First-principles data

Task: estimate the HSE06+D3 result for ScSn2SbS6 in P-1.
Answer: formation energy -0.80 eV/atom

Task: estimate the r2SCAN meta-GGA result for rhombohedral Sr₂RbAsI₂ in R-3m, No. 166.
Answer: density 4.09 g/cm³, energy above competing phases 26 meV/atom and cohesive energy 3.31 eV/atom

Task: estimate the r2SCAN meta-GGA result for LaYAl2O6 in R32.
Answer: density 5.95 g/cm³, energy above competing phases 32 meV/atom and cohesive energy 6.82 eV/atom

Task: estimate the r2SCAN+rVV10 result for TiSnAs2 in P-3m1 (no spin).
Answer: volume 20.4 Å³/atom

Task: estimate the PBEsol+DMFT at 600 K with a fixed double counting, paramagnetic result for cubic Mn₂VTi in Fm-3m, No. 225 (double counting: fixed, bands: pbesol, kelvin: 600).
Answer: paramagnet's gap by DMFT 0.0 eV, mass enhancement by DMFT 1.36, electronic heat capacity coefficient γ by DMFT, per formula unit 10.0 mJ/(mol K²), paramagnet's largest lasting local moment along one axis by DMFT 0.28 μB and largest instantaneous local moment along one axis by DMFT 1.97 μB

Task: estimate the r2SCAN+DMFT at 600 K with a fixed double counting result for orthorhombic Zn₂MnAs₂ in Ibam, No. 72.
Answer: magnetic ions' share of the states at the poorer edge of the gap by DMFT, taken as 0 if there is no gap or a wide band sets it 0.00 % and mean lasting moment of the Mn atoms by DMFT 4.07 μB

Task: estimate the r2SCAN meta-GGA result for tetragonal ZnCo₂Ti₈C₈ in I4/mmm, No. 139.
Answer: bulk modulus 234 GPa

Task: estimate the r2SCAN+U+rVV10 result for orthorhombic GaIn₃Fe₂O₉ in Cmcm, No. 63.
Answer: bulk modulus 196 GPa

Task: estimate the r2SCAN+rVV10 result for hexagonal In₂GeS₅ in P6₃/mmc, No. 194.
Answer: formation energy -0.48 eV/atom

Q: What does r2SCAN meta-GGA give for tetragonal Rh₆TaSb in I4/mmm, No. 139?
A: The net magnetic moment is 0.00 μB/atom.

Q: What does r2SCAN+rVV10 give for triclinic MnSb₂Se₅ in P1, No. 1 (remark: the magnetic order is undecided)?
A: The net magnetic moment is 0.38 μB/atom.

Q: What does r2SCAN meta-GGA give for CaY2Ag2O5 in C2/m?
A: The density is 5.35 g/cm³, the energy above competing phases is 9 meV/atom and the cohesive energy is 5.65 eV/atom.

Task: estimate the r2SCAN+rVV10 result for LaYHfSe5 in P21/c.
Answer: formation energy -1.99 eV/atom

Q: What does r2SCAN+U give for monoclinic NiZnCuO₃ in P2₁/c, No. 14?
A: The formation energy is -1.18 eV/atom.

Task: estimate the r2SCAN meta-GGA result for the (21-30) surface of Ti3Se4 in P63/m.
Answer: work function 4.77 eV

Q: What does r2SCAN meta-GGA give for monoclinic HfCuY₂O₆ in P2₁/c, No. 14?
A: The calculated least direct gap is 1.46 eV.

Task: estimate the DFT (PBEsol) result for tetragonal SnRu₆VTi₂Ge₂ in I4/mmm, No. 139.
Answer: formation energy -0.54 eV/atom

Q: What does r2SCAN meta-GGA give for Dy2PdGeO6 in P-1?
A: The formation energy is -2.64 eV/atom.

Task: estimate the r2SCAN meta-GGA result for rhombohedral VMg₄O₅ in R-3m, No. 166.
Answer: density 4.01 g/cm³, energy above competing phases 71 meV/atom and cohesive energy 5.33 eV/atom

Q: What does r2SCAN meta-GGA give for rhombohedral CoFe₃Ta₂ in R-3m, No. 166?
A: The shear modulus is 83 GPa and the Young's modulus is 220 GPa.

Task: estimate the r2SCAN meta-GGA result for monoclinic HfLaO in P2₁/m, No. 11.
Answer: formation energy -1.65 eV/atom

Q: What does r2SCAN+U give for ramsdellite MnO2 in Pnma?
A: The bulk modulus is 148 GPa.
Measurements on MnO2 (pyrolusite, P42/mnm) find a bulk modulus of 260 GPa (isothermal).

Q: What does r2SCAN meta-GGA give for tetragonal MgBa₃O₄ in P4/nmm, No. 129?
A: The net magnetic moment is 0.00 μB/atom.

Task: estimate the r2SCAN meta-GGA result for orthorhombic Au₂Ca₂O₃ in Pmm2, No. 25.
Answer: formation energy -1.88 eV/atom